{"formula": "Hf2NbGe2", "sg": "P4/mbm", "xc": "hybrid DFT (HSE06)", "theoretical energy gap [eV]": 0.00}
{"formula": "SrAgVTe₃", "sg": "P2₁/m", "case": "neutral vanadium antisite on the Te site (next to 1 Ag and 2 V), 24 atoms per supercell", "xc": "DFT (r2SCAN)", "average outward displacement of the defect's nearest neighbors [Å]": -0.383, "largest atomic shift in the host crystal [Å]": 1.433}
{"formula": "pyrite-type GeN₂", "sg": "Pa3̄", "case": "substitutional Re on the Ge site (ReGe), 1-in-8 replacement", "xc": "vdW-DF-cx", "remark": "doubtful: the moment doesn't fit the electron count, so bands are partly filled on this k-mesh", "total spin moment per cell [μB]": 2.592, "maximum atom-resolved spin moment [μB]": 1.742}
{"formula": "GeTe2", "sg": "I-42d", "case": "(110) surface, 6.2 Å film", "xc": "PET-OMAD-S (machine-learned potential)", "surface energy σ [J/m^2]": 0.21}
{"formula": "Cu₂SiS₃", "sg": "Cmc2₁", "case": "(100) facet, 5.4 Å thick", "xc": "DFT (r2SCAN)", "surface energy σ [J/m^2]": 0.31}
{"formula": "ScGa₅Al₂N₈", "sg": "Cm", "case": "neutral vacant N site (VN) (site 4 of 8), supercell size: 32 atoms, reference: pure elements", "xc": "DFT (r2SCAN)", "remark": "doubtful: a missing or small moment may come from starting with too little spin, or none", "formation enthalpy [eV]": 4.95}
{"formula": "YAlSi₂", "sg": "P3̄m1", "xc": "DFT-LDA", "electronic density of states near the Fermi level (within about 0.4 eV) [states/eV per atom]": 0.310}
{"formula": "La2NiGeO6", "sg": "C2/m", "xc": "PBEsol+DMFT", "remark": "not the ground state", "largest persistent d-electron local moment in the paramagnet [μB]": 1.855, "largest equal-time local magnetic moment of any d shell [μB]": 1.898}
{"formula": "L12 NbRu₃", "sg": "Pm3̄m", "case": "substitutional Zr on the Nb site (ZrNb), 25% Zr doping", "xc": "DFT (r2SCAN)", "electronic density of states near the Fermi level (within about 0.4 eV) [states/eV per atom]": 1.063}
{"formula": "scheelite-type CaMoO4", "sg": "I41/a", "case": "W substituting for Mo, 1 in 8", "xc": "r2SCAN+D3(BJ)-ATM", "substitution energy E_sub [eV]": -0.74}
{"formula": "SrAgAl₆", "sg": "P4/mmm", "xc": "rMS-RPBEl", "electronic density of states near the Fermi level (within about 0.4 eV) [states/eV per atom]": 0.276}
{"formula": "Nb₃WVC₅", "sg": "R3m", "case": "neutral vacant Nb site (Va_Nb) (site 2 of 3), supercell size: 40 atoms, reference: pure elements", "xc": "PET-MAD-S 1.6 (machine-learned potential)", "formation enthalpy [eV]": 4.20}